Computed values

## α-cristobalite SiO2(101) with 4.9 single silanols per nm², C atom (in C8H12HfNO2; bonded to H, 2 C and Hf; one of 5 alike) of the adsorbed product of the step O-Hf(C5H5)(NMe2)2* + HCOOH → O-Hf(C5H5)(NMe2)(O2CH)* + HNMe2 (earlier: HfCp(NMe2)3 binds at O-H and loses NMe2 as HNMe2), coverage 0.61 per nm²
r²SCAN ΔSCF on r²SCAN+rVV10 geometries results
remark: not checked against measurements; the product may have lower forms
C 1s BE shift from gas-phase CpHf(NMe2)3 (reference atom: C bonded to H, 2 C and Hf): 0.40 eV
initial-state part of the C 1s shift (relative to C bonded to H, 2 C and Hf in gaseous HfCp(NMe2)3): 0.86 eV
final-state (screening) part of the C 1s shift (relative to C bonded to H, 2 C and Hf in gaseous HfCp(NMe2)3): -0.46 eV

## pristine (-111) facet of m-ZrO2, C atom (bonded to 3 H and N; C-N 1.46 Å) of intact adsorbed Hf(NMe2)4, coverage = 0.75/nm2
HSE06 ΔSCF on r²SCAN+rVV10 geometries results
remark: not checked against measurements
C 1s binding energy shift relative to C bonded to 3 H and one N in gas-phase TDMAH: -0.15 eV

## adsorbate-free Mo (110) facet, C atom (bonded to H and 2 C, and to Mo of the surface; C-C 1.44 to 1.47 Å, C-surface Mo 2.15 Å) of intact adsorbed thiophene, coverage = 0.89/nm2
PBEsol ΔSCF on r²SCAN+rVV10 geometries results
remark: not checked against measurements; at best metastable, as a reacted form is lower
core-level C 1s binding-energy shift (relative to C bonded to H and 2 C in gaseous thiophene, after adding the adsorbate-free surface's work function): -1.62 eV

## hydroxylated α-Al2O3(0001), with 15.3 bridging OH per nm², C atom (bonded to 2 H, and to O of the surface) of intact adsorbed CH2, coverage 0.73 per nm²
r²SCAN ΔSCF on r²SCAN+rVV10 geometries results
remark: not checked against measurements; at best metastable, as a reacted form is lower
ΔEB(C 1s) relative to C bound to 4 H in CH4(g): -2.37 eV
ΔBE_initial(C 1s) vs. C bonded to 4 H in CH4(g): -0.32 eV
electronic relaxation part of the carbon 1s XPS shift, referenced to C attached to 4 H in CH4 vapour: -2.05 eV

## pristine RuAl (110) facet, C atom (bonded to H, C and S, and to Ru of the surface; one of 2 alike) of intact adsorbed thiophene, coverage = 1.00/nm2
r²SCAN ΔSCF on r²SCAN+rVV10 geometries results
remark: not checked against measurements; at best metastable, as a reacted form is lower
core-level C 1s binding-energy shift (relative to C bonded to H, C and S in gaseous thiophene, after adding the adsorbate-free surface's work function): -1.74 eV
initial-state part of the C 1s shift (relative to C bonded to H, C and S in gaseous thiophene, after adding the adsorbate-free surface's work function): 1.35 eV
final-state (screening) part of the C 1s shift (relative to C bonded to H, C and S in gaseous thiophene, after adding the adsorbate-free surface's work function): -3.09 eV

## adsorbate-free Ru (0001) facet, C atom (in C8H10O2Ru; bonded to O and Ru, and to 3 Ru of the surface; one of 2 alike) of the adsorbed product of the step Ru(dmbd)(CO)3 → Ru(dmbd)(CO)2* + CO* (dmbd = 2,3-dimethylbutadiene), coverage = 0.99/nm2
r²SCAN ΔSCF on r²SCAN+rVV10 geometries results
remark: not checked against measurements; the product may have lower forms
shift in carbon 1s binding energy, after adding the work function of the surface without adsorbates, from that of carbon bonded to oxygen and ruthenium in Ru(dmbd)(CO)3 vapor: -2.78 eV
initial-state part of the C 1s shift (relative to C bonded to O and Ru in gaseous Ru(dmbd)(CO)3, after adding the adsorbate-free surface's work function): 0.42 eV
final-state (screening) part of the C 1s shift (relative to C bonded to O and Ru in gaseous Ru(dmbd)(CO)3, after adding the adsorbate-free surface's work function): -3.20 eV

## hydroxylated (-111) surface of monoclinic HfO2 with 2.3 terminal and 2.3 bridging OH groups per nm², C atom (in C9H21HfO3; bonded to H, O and 2 C; one of 3 alike) of the adsorbed product of the step O-H* + Hf(OiPr)4 → O-Hf(OiPr)3* + iPrOH, coverage = 0.76/nm2
PBEsol ΔSCF on r²SCAN+rVV10 geometries results
remark: not checked against measurements; the product may have lower forms
core-level C 1s binding-energy shift (relative to C bonded to H, O and 2 C in gaseous Hf(OiPr)4): 0.04 eV

## bare Si(100), with buckled dimers (p(2×2)), C atom (in CH3; bonded to 3 H, and to Si of the surface) of reacted Pt(MeCp)Me3 (split into C8H13Pt (on Si) and CH3 (on Si)), coverage 0.85 per nm²
PBEsol ΔSCF on r²SCAN+rVV10 geometries results
remark: not checked against measurements; other products may be lower
core-level C 1s binding-energy shift (relative to C bonded to 3 H and Pt in gaseous Pt(MeCp)Me3): -0.36 eV